Computed values

DFT-r2SCAN predicts that Ag5Zn2Ga4 (P-1) has a lattice constant a of 3.086 Å, a lattice constant b of 6.513 Å and a lattice constant c of 9.372 Å. PET-OMat-S (machine-learned potential) gives ScAuIn (P-62m) a lowest optical phonon at the zone centre (negative if imaginary) of 60.00 cm⁻¹. HSE03 gives ordered ZrSe0.25S0.75 (C2) (remark: doubtful: the gap is so narrow that the bands may be crossed or inverted) a theoretical band gap of 0.1 eV. DFT-PBEsol gives the Ti5RhCo4(101) surface (P4/mmm) (film thickness 11.5 Å) (remark: doubtful) a density of states within about 0.2 eV of the Fermi level of 1.030 states/eV per atom and a largest spin moment on one atom of 0.684 μB. BEEF-vdW predicts that Ni3PtO8 (P-3m1) has a volume of 12 Å³/atom. HSE12s predicts that Zr2Fe2In (P4/mbm) has a density of states within about 0.4 eV of the Fermi level of 0.417 states/eV per atom, a spin polarisation near the Fermi level of 1.17 % and a largest spin moment on one atom of 3.376 μB. r2SCAN+rVV10 gives the (010) surface of BaAsF (C2/m) (8.9 Å film) an ionization energy of 2.5 eV. DFT (LDA) predicts that copper at the cadmium position (site 1 of 3) in ordered Mg0.125Cd0.875O (P3m1) (14.3% Cu-doped) has a net spin moment of the cell of 1.025 μB and a largest spin moment on one atom of 0.566 μB. DFT-PBEsol gives YRuO3 (Pnma) a lowest optical phonon at the zone centre (negative if imaginary) of 80.18 cm⁻¹. DFT-HSE06 gives a neutral Si-on-Bi antisite in a sheet of SiBiTe3 (30-atom cell) an electron affinity of 4.9 eV. DD-PBE0 gives β-Y2Si2O7 (C2/m) a theoretical widest gap near the Fermi level of 8.126 eV and a theoretical gap between filled and empty levels of 8.126 eV. DFT-r2SCAN predicts that arsenic at the aluminum position in NiAl2O4 spinel (6.25% As-doped) has a lattice constant a of 8.128 Å, a mean distance from the doped site to its 6 nearest neighbours of 2.132 Å and a change in volume per atom of 2.253 %. DFT-PBEsol predicts that TaRuRhGa (I-4m2) has a bulk modulus of 252 GPa. DFT-HSE06 predicts that ordered Hg0.6Zn0.4Te (C2) has a lattice constant a of 14.26 Å, a lattice constant b of 6.395 Å, a lattice constant c of 10.08 Å, a density of 6.980 g/cm³, a mean distance to the nearest neighbour of 2.716 Å and a β of the conventional cell of 134.8 °. MS1 predicts that InAl5Te3Se3 (Cm) has a theoretical band gap of 2.0 eV. DFT-PBEsol predicts that a neutral Ta vacancy (next to 3 Ag, 9 Co and 4 Ta) in Ta4Co7Ag (R-3m) (36-atom cell) (remark: doubtful: two programs disagree under PBEsol) has a net spin moment of the cell of 0.000 μB.